1. Pt [Fm-3m], (001) surface, 17.9 Å film: PBE surface energy per unit area 1.9 J/m2 [expt.: Pt (Fm-3m): mean surface energy 2.28 J/m² (polycrystal)]
2. BiSbI6 [#146]: PBE+D3(BJ) electron effective mass 0.50 m₀
3. Mg3ZnSi4O12 [#5]: PBEsol mean clamped-ion dielectric constant 2.935, long-wavelength refractive index n_∞ averaged over polarisation directions 1.713
4. Y2Sc3N5 [#71]: r2SCAN E_f -2.1 eV per atom